[RPBE//rev-vdW-DF2] reaction of adsorbed HI with adsorbed O to form adsorbed OH and adsorbed I on molybdenum (321): barrier height from the separately adsorbed reactants = 0.08 eV
[transition-state theory on rev-vdW-DF2//r²SCAN+rVV10] unpassivated, adsorbate-free Ge(001) surface, 2×1, reaction B (second layer) + Ge (top layer) → B (top layer) + Ge (second layer) (direct exchange between the top two layers; the two bonded atoms swap places directly, with no adatom or vacancy to help), slab model with a 2.56 nm² lateral cell (remark: not checked against measurements; a bare dimer is flat rather than buckled in some state): common logarithm of the reaction rate constant over the barrier (s⁻¹) at T = 300 °C = -2.5, common logarithm of the reaction rate constant over the barrier (s⁻¹) at T = 400 °C = -0.1, common logarithm of the reaction rate constant over the barrier (s⁻¹) at T = 500 °C = 1.7
[r²SCAN-D4/SMD//B3LYP-D4] Ge–Si bond cleavage in GeHF₂-SiH₃ (a cluster model of SiGe) by HF in aqueous solution, microsolvated by 3 extra waters, 1 mol/L etchant, associative route, not the most favorable path found (remark: this method missed its lab check; ωB97M-V's barriers for Ge and SiGe are far above those from measured etch rates): Δ‡G at 25 °C (greatest increase from the reactants or any preceding local minimum) = 162.4 kJ/mol
[r²SCAN-D4//ωB97X-D3(BJ)] gas-phase dissociative electron attachment e⁻ + V(iPr)Cl3 → VCl3 + iPr⁻ (remark: not checked against measurements): 0 K thermochemical threshold energy = 2.19 eV
[r²SCAN+rVV10] Cl-passivated Si(001)-(2×1), reaction SiH2(g) + Cl* → SiH2Cl* (insertion in a surface bond) at a surface Ge atom next to Ge, slab model with a 2.36 nm² lateral cell (remark: not checked against measurements; a lower path may exist): forward reaction barrier from the adsorbed state = 0.02 eV, reverse barrier = 1.47 eV
[r²SCAN+rVV10] a shorted capacitor of polar (Pca21) Hf0.5Zr0.5O2 (001) between Zr-ended ZrN(111) electrodes, 8 cation planes thick, ordered alloy, rock-salt ZrN strained to fit the film, abrupt single-domain model, polarization counted from cubic fluorite (remark: not checked against measurements): minor principal strain imposed on the electrode to fit the film (positive in tension) = -6.7 %, first principal strain ε1 of the electrode lattice-matched to the film (tension positive) = -6.4 %
[r²SCAN+rVV10] H-covered Cu(110) at a coverage of 16.7 H atoms/nm², starting from the clean surface, periodic surface cell, 0.72 nm² in area (remark: a rebuilt layer, which a real surface needn't reach; this method missed its lab check on level shifts): work function Φ = 4.59 eV, work function shift with respect to the unmodified surface = 0.05 eV
[detailed balance with unit sticking on rev-vdW-DF2] SiI₄ on Si-terminated NiSi₂(111) (remark: this method missed its lab check on binding energies; an adsorbate has partly split): log10 of the desorption rate constant in s⁻¹ at 200 °C = 6.7, log10 of the desorption rate constant in s⁻¹ at 300 °C = 8.2, log10 of the desorption rate constant in s⁻¹ at 400 °C = 9.3
[r2SCAN] a-In-Zn-O (cation ratio In:Zn = 1:1), H atom (neighbours Zn at 1.77 Å (which has 3 O), In at 1.86 Å (5 O); nearest O at 2.61 and 2.64 Å; H at 2.19 Å) at an O vacancy holding two H (charge 0; as two H on metals; the missing O was bonded to 3 In and 1 Zn; nearest metals Zn at 1.9 Å, In at 2.1 Å, In at 2.2 Å, In at 2.7 Å and Zn at 3.2 Å) (remark: such values missed their lab check, which had only other elements; a learned potential made the glass): ²H quadrupole coupling constant C_Q = 0.063 MHz, asymmetry parameter of the nuclear quadrupole interaction = 0.13
[DD-RSH-CAM] GaSb, interstitial Cu (Cuᵢ): minimum Cu–Ga interatomic distance in charge state +1 = 2.58 angstrom
[TASK on r²SCAN+rVV10 geometries] a shorted capacitor of polar (Pca21) ZrO2 (001) between N-ended MoN(0001) electrodes, 8 cation planes thick, NiAs-type MoN strained to fit the film, abrupt single-domain model, polarization counted from cubic fluorite (remark: the same calculation in r2SCAN+rVV10 missed its lab check; the electrode is strained by up to 7.6%; an electrode reconstructed; includes any change in the interface's bonding): ΔΦB for electrons (P away from electrode − P toward electrode) = -1.66 eV
[DD-RSH-CAM] wurtzite CdSe (P63mc), Sn on Cd's site (remark: a charge may not be stable): emission FWHM at 300 K for hole capture in charge state +1 = 0.39 eV